Computed values

Task: estimate the HISS result for a regular Si-O bond near the interface of amorphous HfO2 on amorphous SiO2 (1.3 Å into the amorphous SiO2 from interface 1, total charge 0, reaction: among the atoms of Si-O + NH3, a step that breaks Hf-O, Hf-O, Si-O, Si-N and N-H and forms Si-N and O-H) (remark: one path at one site in one model; may include a change elsewhere in the stack; not checked against measurements).
Answer: reaction energy 0.36 eV

Task: estimate the r2SCAN result for a Ge dangling bond (backed by two Ge and one Si) near the interface of SiO2 on relaxed Si0.25Ge0.75(001) (0.5 Å into the Si0.25Ge0.75 from interface 2, total charge 0, reaction: Ge• + H2O → Ge-OH + H) (remark: one path at one site in one model; the released atom ends up bonded, not free; an end point may not be fully relaxed; the path dips below its end; not checked against measurements).
Answer: reaction energy 1.55 eV